crystal  system  theory  magnitude of the imaginary frequency [cm-1]  Al-H distance (additional bond between the two reactants) [Å]  Al-H Mayer bond order (additional bond between the two reactants)  total Hirshfeld charge on the first reactant's atoms [e]
transition state for conversion of Al(CH3)3 and H2O2 into Al(CH3)2(OOH) and CH4 by homogeneous vapor-phase protonolysis  along the singlet reaction coordinate  ωB97X-D3(BJ)  1097  1.83  0.12  -0.01